With MACE-MPA-0+D3(BJ) (machine-learned potential), we obtain for Zn6S2Te3Se [#1] (at 2 GPa) a volume per atom of 23 Å³/atom.
With PBEsol, we obtain for Sc3CoAl3Ge2 [P-62m] a heat of formation of -0.8 eV/atom.
With r2SCAN, we obtain for Ni7Ge4 [#44] a calculated Eg of 0.0 eV.
Calculations on Pb4SSe2Te [#12] with rev-vdW-DF2 (remark: doubtful) yield a directionally averaged hole effective mass (harmonic mean) of 0.119 mₑ.